Computed values

ordered In₀.₅Ga₀.₂₅Al₀.₂₅O (space group P-3m1) was studied in DFT (PBEsol) (remark: without LO-TO splitting), where its highest-frequency Γ mode without LO–TO splitting equals 700 cm-1.
Within MACE-MPA-0 (machine-learned potential), In2GaAlSe6 (space group R3) (remark: without LO-TO splitting) is found to have a highest-frequency Γ mode without LO–TO splitting of 233 cm-1.
Within r2SCAN meta-GGA, In₂ScGaO₆ (space group P-6m2) (remark: without LO-TO splitting) is found to have a highest-frequency Γ mode without LO–TO splitting of 669 cm-1.
In₂AsAlN₄ (space group Pm) was studied in PET-OMat-S (machine-learned potential) (remark: without LO-TO splitting), where its highest-frequency Γ mode without LO–TO splitting equals 747 cm-1.
ordered CuIn₀.₅Ga₀.₅O₂ (space group P2/m) was studied in MACE-MPA-0+D3(BJ) (machine-learned potential) (remark: without LO-TO splitting), where its highest-frequency Γ mode without LO–TO splitting equals 646 cm-1.
ZnPb (space group Pmma) was studied in r2SCAN meta-GGA (remark: without LO-TO splitting), where its highest-frequency Γ mode without LO–TO splitting equals 169 cm-1.
CdZn3O4 (space group P3m1) (+4.5% uniaxial strain along [0001]) was studied in PET-OMAD-S+D3(BJ) (machine-learned potential) (remark: without LO-TO splitting), where its highest-frequency Γ mode without LO–TO splitting equals 580 cm-1.
Al2Ru (space group Fm-3m) was studied in PET-OMAD-S (machine-learned potential) (remark: without LO-TO splitting), where its highest-frequency Γ mode without LO–TO splitting equals 325 cm-1.